fourth intermediate in the aqueous cleavage of the Si-N bond of Si(NH2)F2-N(SiH3)2 (a cluster model of silicon nitride) by HF2⁻ with NH4⁺, 3 further explicit waters, etchant at 1 mol/L, its parts already together, associative path; at this point: adduct / ωB97M-V/SMD//B3LYP-D4 / Wiberg index of the scissile Si–N bond to the leaving group 0.43 / net atomic charge of the silicon centre from intrinsic atomic orbitals 1.95 e / IAO partial charge of the leaving nitrogen atom -1.10 e
monoclinic hafnia (space group P2_1/c, monoclinic), defect pair of Si replacing Hf and Ba replacing Hf (SiHf–BaHf), charge -2, atom: Si with 5 O at 1.65 to 1.89 Å, part of the defect / DFT (r2SCAN) / QTAIM atomic charge of Si in the ground state 3.18 e
initially bare GaAs(110), after adsorbing 1.5 Br per nm², 1.35 nm² cell / r2SCAN+rVV10 / avg. Bader partial charge prior to modification, surface As binding 1 added Br -0.63 e / average Bader charge on surface As atoms with 1 added Br, after surface modification -0.21 e / avg. As-Ga back bond length, surface before modification, intact bonds, surface As with 1 added Br 2.435 Å / average backbond length to Ga after the modification for surface As bound to 1 of the added Br (intact backbonds only) 2.487 Å
outward migration of atomic hydrogen at the silicon-terminated (10-12) surface of TaSi2, H coverage 9.8 nm⁻² (10 per cell), least strongly bound atom, lowest-energy site at depth 2.15–4.3 Å → lowest-energy subsurface site at depth ≤ 2.15 Å, others stay on the surface / rev-vdW-DF2 (remark: not checked against measurements; the saddle leads to a state with another adatom moved; not the effective barrier, as the route passes a lower minimum that would trap the atom) / energy of the saddle point relative to the starting site, without zero-point energy 0.58 eV
titanium aluminide (space group P4/mmm, tetragonal), isolated 1.27 nm thick (110) slab, hkl in the 4-atom cell basis, number of atomic layers = 9, both surfaces terminated by Al / DFT (r2SCAN) (remark: a lower magnetic state may have been missed) / density of states at the Fermi level 0.744 states/(eV atom)
amorphous Ga-Zn-O with Ga:Zn = 5:1, Ga atom (bonded to 5 O; 3.12 Å from the defect) at interstitial H (charge -1; as a hydroxyl; nearest metals Ga at 2.2 Å, Zn at 2.5 Å, Ga at 2.5 Å, Ga at 2.7 Å and Ga at 3.1 Å) / DFT (r2SCAN) (remark: not checked against measurements; a learned potential made the glass; metals trap two of the electrons; includes a lasting rearrangement of the glass; without the cell's charged background, about 0.2 eV higher per unit of positive charge; with the core hole its sign may differ) / initial-state ΔBE(Ga 1s) vs. the Ga mean in the defect-free film -0.07 eV / Ga 1s BE shift (initial state only, same atom, defective minus pristine) -0.10 eV
A-lanthana, Sn replacing La (SnLa), charge -2, spin 1/2, about C1 symmetry, nucleus: La with 7 O at 2.34 to 3.04 Å, 3.67 Å from the atom with the most spin / hybrid DFT (HSE06) (remark: this charge is never the stable one; the isotropic part lacks core polarization) / smallest-magnitude principal value of the ¹³⁹La hyperfine tensor 14.0 MHz / intermediate-magnitude principal value of the ¹³⁹La hyperfine tensor 15.7 MHz / largest-magnitude principal value of the HFC tensor A(¹³⁹La) 29.1 MHz
4H-SiC (space group P63mc), Mg on Si's site next to S on C's site, in its lowest form at each charge / DD-r2SCAN (remark: not checked against measurements) / E(+/0) - E_VBM 0.62 eV / pressure dependence of the (+1/0) level above EV, d(ET − EV)/dP 1 meV/GPa / pressure derivative of the (+1/0) level depth below the conduction-band minimum 2 meV/GPa
reaction of NbH2F3 with H2 to form NbH3F2 and HF in the gas phase / ωB97M-V//ωB97X-D3(BJ) (remark: this method missed its lab check on activation energies) / 298 K activation enthalpy for the singlet channel measured from the separated-reactant asymptote 118.4 kJ/mol
monoclinic zirconium dioxide, Ga replacing Zr (GaZr), total magnetic moment 2 μB for q = +1 and 1 μB for q = 0, metastable configuration at q = +1 / DFT (r2SCAN) (remark: the same atoms are lower as another defect; one charge would lose its carrier to a band; the host also self-traps holes; such energies were too low in their lab check) / vertical absorption energy for exciting a valence band electron to the defect at charge +1 0.67 eV
titanium on the silicon site near the interface of HfO2/SiO2 on Si0.75Ge0.25(001) strained to silicon, Si0.75Ge0.25 side, 3.2 Å from interface 1, i.e. the upper (001) face of Si0.75Ge0.25 meeting SiO2 / TASK (remark: one site in one model) / Fermi level position above the Si0.75Ge0.25 VBM where the stable charge state changes between 0 and -1 0.55 eV
amorphous Ga-Zn oxide (Ga:Zn = 2:1), O atom (bonded to 3 Ga; 2.63 Å from the defect) at an O vacancy holding two H (charge +2; as one H on metal and a hydroxyl; the missing O was bonded to 2 Ga and 1 Zn; nearest metals Zn at 1.7 Å, Ga at 1.8 Å, Ga at 3.1 Å, Ga at 3.3 Å and Ga at 3.3 Å) / DFT (r2SCAN) (remark: not checked against measurements; a learned potential made the glass; includes a lasting rearrangement of the glass; without the cell's charged background, about 0.2 eV higher per unit of positive charge; with the core hole its sign may differ) / initial-state ΔBE(O 1s) vs. the O mean in the defect-free film -0.33 eV / O 1s BE shift (initial state only, same atom, defective minus pristine) 0.08 eV
H2O adsorbed on Ru/Si-terminated CsCl-type RuSi(110) precovered with 14.4 Si per nm², 0.97 nm² cell / RPBE//rev-vdW-DF2 (remark: the same calculation in rev-vdW-DF2 missed its lab check on clean surfaces) / Ead (negative = bound) 0.01 eV
amorphous SnO2, one Ne atom, at one cell's bottleneck, in a ring of 4 Sn and 4 O atoms, centred 0.65 Å from the nearest atom of the undisturbed glass, closest contact Ne to O 2.18 Å, at the transition state / r2SCAN+rVV10 (remark: a learned potential made the glass; bonds of the glass change) / maximum guest harmonic frequency in the frozen-host approximation 450 cm-1 / 2nd highest harmonic normal-mode frequency of the gas species with the glass network fixed 230 cm-1
interstitial H in amorphous In-Sc oxide (In:Sc = 5:1), charge -1, as a hydroxyl whose O is bonded to In at 2.14 Å, Sc at 2.21 Å, In at 2.22 Å, with the next O 1.73 Å from H / DFT (r2SCAN) (remark: a learned potential made the glass; this method's wavenumbers just missed their lab check) / harmonic wavenumber of the O–H stretching mode 3037 cm-1 / d(O–H) 0.998 Å / Bader charge on H 0.59 e
silicon substituted for carbon near the interface of Al2O3 with the (0001) face of 4H-SiC, interface 2: Al2O3 on the (000-1) C-polar face of 4H-SiC, site 5.8 Å into the 4H-SiC, 4 Si neighbours / hybrid DFT (HSE06) (remark: one site in one model; this method missed its lab check) / vertical (+1 → 0) level relative to the valence band maximum of 4H-SiC 0.70 eV / Franck-Condon shift in the final state of the +1 → 0 charge transition 0.38 eV / vertical (0 → +1) level relative to the valence band maximum of 4H-SiC 0.03 eV / Franck-Condon shift in the final state of the 0 → +1 charge transition 0.30 eV / mass-weighted atomic displacement on charge capture or emission, ΔQ (+1/0) 1.0 amu^½ Å
wurtzite gallium nitride (space group P6_3mc, hexagonal), defect pair of Zn replacing Ga and Mg replacing Ga (ZnGa–MgGa), charge -1, spin 1/2, about C1 symmetry, nucleus: Ga with 4 N at 1.93 to 1.95 Å, 3.64 Å from the atom with the most spin / r2SCAN on HSE06 geometries / ⁶⁹Ga quadrupole coupling constant -5.38 MHz / site spin magnetisation (Voronoi-cell integration) -0.002 electrons
gas-phase dissociative electron attachment e⁻ + NiMe2(cod) → NiMe2⁻ + cod, cod: 1,5-cyclooctadiene / ωB97M-V//ωB97X-D3(BJ) (remark: not checked against measurements) / thermochemical reaction threshold ΔE(0 K) -0.20 eV
SiHI2 adsorbed on Si-terminated NiSi2(111) precovered with 15.6 Ni per nm², slab cell with a surface area of 1.15 nm² / optB88-vdW//rev-vdW-DF2 (remark: the same calculation in rev-vdW-DF2 missed its lab check on clean surfaces) / ΔEf (vs. HI(g), SiH4(g), H2(g)) -3.75 eV / change in E_ads with respect to the pristine surface (positive = less strongly bound) -1.17 eV
extra Y atom in organosilicate glass (SiCOH) whose bridges are one-quarter CH2, in charge state +1, EF = (E_VBM + E_CBM)/2, averaged over the most favourable site per cell / DD-PBE0 on r2SCAN geometries (remark: not checked against measurements; the glass is a bond-switching model) / solution energy with a gas-phase Y atom as reference -4.72 eV
c-indium(III) oxide, Te replacing O (TeO), spin magnetic moments of 1 and 0 μB in charge states +1 and 0, respectively / HISS (remark: one charge is never the lowest (negative U); such values missed their lab check) / vertical optical ionization energy, electron to the conduction band, initial charge state 0 2.27 eV
ScAl (space group Pm-3m, cubic), Pt replacing Sc (PtSc) / DFT (r2SCAN) (remark: not checked against measurements; may not be converged with the cell's size) / solution energy of Pt relative to bulk Pt and bulk Sc -0.76 eV
N on O's site with added H near the interface of amorphous Al2O3 on amorphous In3GaZn2O8, 6.9 Å into the amorphous In3GaZn2O8 from interface 1 / hybrid DFT (HSE06) (remark: one site in one model; a metastable level; the glass itself may hold the carrier; includes a wider rearrangement of the stack; its depth differs with its charge; this method missed its lab check) / (+3/+2) charge transition level above the VBM of amorphous In3GaZn2O8 1.70 eV
Ga2O3 (amorphous), Ga atom (bonded to 4 O at 1.81 to 1.89 Å), no defects, quench #6 / DFT (r2SCAN) (remark: such values missed their lab check; a learned potential made the glass) / C_Q (e²qQ/h) of ⁷¹Ga -18.9 MHz / asymmetry parameter η of the electric field gradient tensor 0.04
Ge(111), with one H on each top Ge atom, after replacing 4.8 H per nm² by Br, reaction H(surface) + HBr(g) → Br(surface) + H2(g), 1.25 nm² cell / RPBE//r2SCAN+rVV10 (remark: r2SCAN+rVV10 missed its lab check on metals) / cumulative average reaction energy up to this coverage, starting from zero -0.59 eV / mean reaction energy between 2.4 nm⁻² and this coverage -0.48 eV
bare cubic TaN(100), distorted, surface N atom (bonded to 5 Ta, and to In of the adsorbate; 0.6 Å below the adsorbate-free surface's top heavy atom) beside intact adsorbed InMe3, coverage 0.65 per nm² / r2SCAN on r2SCAN+rVV10 geometries (remark: the thin slab distorts; the surface is metastable, as it has a lower form; at best metastable, as a reacted form is lower) / Q_Bader of N (ground state) -1.77 e / Bader charge on N in the core-hole state, including the charge of the hole -1.47 e
decomposition of chemisorbed or physisorbed SiICH2CHCH2 to surface-bound SiCH2CHCH2 and I on Co/Si-terminated CoSi2(110) / harmonic transition-state theory on RPBE//rev-vdW-DF2 / log10 of the reverse rate coefficient in s⁻¹ per surface site at 300 °C, for unit coverages of the reacting species 2.7
beta-Si3N4 (space group P63/m), Ge on Si's site next to Hf on Si's site, in its lowest form at each charge / DD-r2SCAN (remark: the pair may not be bound; not checked against measurements) / lowest eigenvalue of the elastic dipole tensor in charge state 0 (positive for lattice expansion) 20.1 eV / second-largest principal component of the elastic dipole tensor for charge state 0 (positive if the defect expands the lattice) 28.0 eV / maximum eigenvalue of the elastic dipole tensor Pij for q = 0 (positive = expansive) 32.7 eV
hydroxylated alpha-Al2O3 (0001) carrying 15.3 × 10¹⁴ bridging OH/cm², band of the Hf-O stretch of O bonded to two Al and Hf (mixed with the Al-O stretch of O bonded to two Al and Hf; one mode per cell) at the reacting site before the step O-HfCl3* + H2O → O-HfCl2(OH)* + HCl (earlier: HfCl4 binds at O-H and loses Cl as HCl), 1.4 nm² per periodic cell / DFT-PBEsol (remark: not checked against measurements) / IR intensity per cell with the field normal to the surface 110 km/mol
cubic boron arsenide, defect pair of a B vacancy and Si replacing B (VB–SiB), ground-state structure at each charge state q / hybrid DFT (HSE06) (remark: not checked against measurements) / change in defect formation energy at -1.5% volumetric strain under hydrostatic deformation, charge state -1, Fermi level at the VBM 144 meV / change in defect formation energy at +1.5% volumetric strain under hydrostatic deformation, charge state -1, Fermi level at the VBM -149 meV / strain-induced change in formation energy of the defect in charge state -1 with the Fermi level at the valence band maximum, most favourable orientation, (001) biaxial strain of -2% 55 meV / strain-induced change in formation energy of the defect in charge state -1 with the Fermi level at the valence band maximum, most favourable orientation, (001) biaxial strain of +2% -620 meV / strain-induced shift in formation energy for the lowest-energy defect orientation, uniaxial stress along [110], -1% strain, q = -1, EF = E_VBM -84 meV / strain-induced shift in formation energy for the lowest-energy defect orientation, uniaxial stress along [110], +1% strain, q = -1, EF = E_VBM -166 meV
an O vacancy near the interface of amorphous Al2O3 on monolayer MoS2, 6.2 Å into the amorphous Al2O3 from interface 1, at a site bonded to 3 Al / TASK (remark: one site in one model; one charge is only metastable; the same calculation in HSE06 missed its lab check) / Et − EV (+1/0, ML MoS2) 2.46 eV
aluminum arsenide (space group F-43m, cubic), aluminum recoil atom, PKA bonded to 4 As, 144-atom supercell, T = 0 K, recoil about 3° off [111] and 3° from the direction to a bonded neighbor, impact parameter 0.1 Å with the As atom 2.5 Å ahead, single trajectory at a PKA energy of 24.8 eV / r2SCAN molecular dynamics / elapsed time t at peak PE 157.3 fs / PKA displacement at the potential energy maximum 4.22 Å / minimum Al–Al distance reached in the cell 2.27 Å / Al–As distance of closest approach in the simulation cell 1.43 Å / minimum As–As distance reached in the cell 2.18 Å